First-principles data

Compound	Space group	Functional	Remark	Result	experimental value
Ba2TeS	#166	hybrid DFT (HSE06)	-	calculated E_g (direct) 2.69 eV; calculated E_g (with SOC) 2.08 eV; calculated SOC-corrected minimum direct gap 2.55 eV	-
Li3EuMnN3	#148	hybrid DFT (HSE06)	-	calculated E_g (direct) 1.15 eV	-
skutterudite CoAs3	-	hybrid DFT (HSE06)	-	calculated E_g (direct) 0.66 eV; calculated E_g (with SOC) 0.57 eV; calculated SOC-corrected minimum direct gap 0.65 eV	band gap 0.18 eV (polycrystal, approximate, thermal activation, hot-pressed, Hall coefficient vs temperature), band gap 0.25 eV (thermal gap, approximate)
TiGeSe3	#2	r2SCAN+rVV10	-	calculated E_g (direct) 0.37 eV	-
Ba2Mg12Ge7	P-3	hybrid DFT (HSE06)	-	calculated E_g (direct) 0.66 eV; calculated E_g (with SOC) 0.37 eV	-
BaMoSbO6	#149	r2SCAN+U	-	calculated E_g (direct) 1.85 eV; calculated E_g (with SOC) 1.77 eV	-
Li2CdFeCl6	P1	hybrid DFT (HSE06)	-	calculated E_g (direct) 3.79 eV	-
Na2PdTeO6	#163	DFT (r2SCAN)	-	calculated E_g (direct) 2.10 eV; calculated E_g (with SOC) 2.08 eV	-
Ag2CdSiSeS3	#8	GW (G₀W₀@r2SCAN)	-	calculated E_g (direct) 2.12 eV; quasiparticle residue at the top of the valence band 0.77; Z_CBM 0.80; calculated E_g (with SOC) 1.99 eV; calculated SOC-corrected minimum direct gap 2.12 eV	-
Bi2MgTiO6	#146	hybrid DFT (HSE06)	-	calculated E_g (direct) 4.08 eV; calculated E_g (with SOC) 3.66 eV; calculated SOC-corrected minimum direct gap 3.73 eV	-
CsCaMnCl5	#15	r2SCAN+U+rVV10	-	calculated E_g (direct) 4.87 eV	-
Sr2YMnO5	#36	hybrid DFT (HSE06)	-	calculated E_g (direct) 3.24 eV	-
TlV2SbO8	Pnma	hybrid DFT (HSE06)	-	calculated E_g (direct) 4.15 eV; calculated E_g (with SOC) 4.14 eV; calculated SOC-corrected minimum direct gap 4.14 eV	-
SrPbBr4	#10	hybrid DFT (HSE06)	-	calculated E_g (direct) 4.29 eV; calculated E_g (with SOC) 3.51 eV; calculated SOC-corrected minimum direct gap 3.67 eV	-
C7H15ClN2O	#4	r2SCAN+rVV10	-	calculated E_g (direct) 5.67 eV	-
RbMoCl6	#8	r2SCAN+U+rVV10	-	calculated E_g (direct) 1.09 eV	-
Rb2NaLiO2	#72	hybrid DFT (HSE06)	-	calculated E_g (direct) 4.10 eV; calculated E_g (with SOC) 4.05 eV	-
C9H8Br2O3	#4	hybrid DFT (HSE06)	-	calculated E_g (direct) 3.38 eV; calculated E_g (with SOC) 3.23 eV	-
TaNbRu2Sb2	#6	hybrid DFT (HSE06)	-	calculated E_g (direct) 1.35 eV; calculated E_g (with SOC) 1.09 eV; calculated SOC-corrected minimum direct gap 1.32 eV	-
NaScCrCl6	#15	hybrid DFT (HSE06)	-	calculated E_g (direct) 3.18 eV	-
MgCdGa4S8	P-4	hybrid DFT (HSE06)	-	calculated E_g (direct) 3.55 eV; calculated E_g (with SOC) 3.54 eV	-
BeAlSiO4(OH)	#14	hybrid DFT (HSE06)	-	calculated E_g (direct) 7.67 eV; calculated E_g (with SOC) 7.52 eV	-
MgAl2Se4	#111	hybrid DFT (HSE06)	-	calculated E_g (direct) 3.25 eV; calculated E_g (with SOC) 3.10 eV	-
Tl2HgSiF6	#12	hybrid DFT (HSE06)	-	calculated E_g (direct) 4.30 eV; calculated E_g (with SOC) 3.16 eV; calculated SOC-corrected minimum direct gap 3.91 eV	-
Cs3PrAc2Se6	#12	r2SCAN+rVV10	4f levels left out	calculated E_g (direct) 2.66 eV; calculated E_g (with SOC) 2.33 eV; calculated SOC-corrected minimum direct gap 2.52 eV	-
BaLa2CdO5	I4/mcm	hybrid DFT (HSE06)	-	calculated E_g (direct) 4.31 eV; calculated E_g (with SOC) 4.25 eV	-
Ga3AsTe3	#31	hybrid DFT (HSE06)	-	calculated E_g (direct) 0.73 eV; calculated E_g (with SOC) 0.69 eV; calculated SOC-corrected minimum direct gap 0.69 eV	-
Mo2O3(PO4)2	P21/m	hybrid DFT (HSE06)	-	calculated E_g (direct) 3.15 eV; calculated E_g (with SOC) 3.13 eV	-
Cs2YbFe(CN)6	#225	hybrid DFT (HSE06)	-	calculated E_g (direct) 2.60 eV; calculated E_g (with SOC) 1.97 eV; calculated SOC-corrected minimum direct gap 2.00 eV	-
CuCdZnF6	#163	DFT (r2SCAN)	-	calculated E_g (direct) 1.16 eV	-
Ga2GeO4	Ama2	hybrid DFT (HSE06)	-	calculated E_g (direct) 4.73 eV; calculated E_g (with SOC) 4.65 eV	-
AlSiSe3	#162	GW (G₀W₀@r2SCAN)	-	calculated E_g (direct) 3.41 eV; quasiparticle residue at the top of the valence band 0.78; Z_CBM 0.80; calculated E_g (with SOC) 2.92 eV; calculated SOC-corrected minimum direct gap 3.30 eV	-